First-principles data

When the band of the umbrella of CH3 bonded to two Zn (mixed with the umbrella of CH3 bonded to Ga; one mode per cell) at the reacting site after the step AlMe2* → AlMe* + Me* (earlier: AlMe3 monomer dissociates at its bond to Me) on clean a-InGaZnO4 (simulation cell of 1.2 nm²) is calculated with r²SCAN+rVV10 (remark: not checked against measurements; one small patch, and a learned potential made the glass; the product may have lower forms), the out-of-plane IR intensity per cell is 2.1 km/mol.